## tetragonal ScRh2Sb (I4/mmm)
r2SCAN meta-GGA results
mass per unit volume: 9.41 g/cm³
energy above the lowest-energy combination of other phases: 25 meV atom⁻¹
cohesion energy: 5.23 eV atom⁻¹
DOS at the Fermi level: 0.37 per eV per atom

## cubic Li2YSn (F-43m)
r2SCAN meta-GGA results
mass per unit volume: 4.11 g/cm³
cohesion energy: 3.08 eV atom⁻¹
DOS at the Fermi level: 0.502 per eV per atom